Compound  Symmetry  Case  Method  Remark  Result
RuSi  Pm-3m  Cu migration by the vacancy mechanism, on Ru's site, paired with a vacancy of Ru  DFT (r2SCAN)  -  Q_Bader(Cu), lowest-energy state 0.00 e; Cu magnetic moment in the lowest-energy configuration 0 μB; defect-induced volume change upon relaxation, lowest-energy state -5.7 Å^3; d_min(Cu-Si) in the lowest-energy configuration 2.51 Å; d_min(Cu-Ru) in the lowest-energy configuration 2.88 Å
bare Cu(111)  -  surface Cu atom (bonded to 9 Cu, and to P of the adsorbate; 0.1 Å above the adsorbate-free surface's top heavy atom) beside intact adsorbed PF3, coverage 1.14 per nm²  r2SCAN on r2SCAN+rVV10 geometries  -  net Bader charge of the copper atom in the ground state -0.01 e; Bader charge of Cu with the core hole (hole charge included) 0.47 e
clean (111)-oriented Cu2O surface  -  surface Cu atom (bonded to H and O, and to 2 Si of the adsorbate; 0.1 Å below the adsorbate-free surface's top heavy atom) beside reacted Si2H6 (split into SiH3 (on Cu and O) and SiH3 (on Cu)), coverage 0.81 per nm²  r2SCAN on r2SCAN+rVV10 geometries  another termination may be more stable; the surface is metastable, as it has a lower form; includes a rearrangement of the slab; other products may be lower  net Bader charge of the copper atom in the ground state 0.28 e; Bader charge of Cu with the core hole (hole charge included) 0.83 e
zinc blende GaAs  No. 216  Cu-Se pair (Cu_Ga–Se_As), charge -1, atom: Cu with 3 As at 2.35 Å and 1 Se at 2.46 Å, part of the defect  DFT (r2SCAN)  -  net Bader charge on Cu in the ground state 0.23 e
Ni2Si  Pnma  Cu migration by the vacancy mechanism, on Ni's site, paired with a vacancy of Ni, axes b < a < c  DFT (r2SCAN)  -  Q_Bader(Cu), lowest-energy state 0.04 e; Cu magnetic moment in the lowest-energy configuration 0 μB; defect-induced volume change upon relaxation, lowest-energy state -3.1 Å^3; d_min(Cu-Si) in the lowest-energy configuration 2.39 Å; d_min(Cu-Ni) in the lowest-energy configuration 2.51 Å